First-principles data

1. Cr7Se8 (C2/m): r2SCAN average interband contribution to Im(ε) in the 800–2500 nm range 19
2. ordered Zr0.5Ti0.5Ga3 (P4/mmm): r2SCAN average interband contribution to Im(ε) in the 800–2500 nm range 35
3. Y4GeTe3 (I4/mmm): r²SCAN+rVV10 average interband contribution to Im(ε) in the 800–2500 nm range 7.3
4. NbP (P-6m2): r2SCAN average interband contribution to Im(ε) in the 800–2500 nm range 20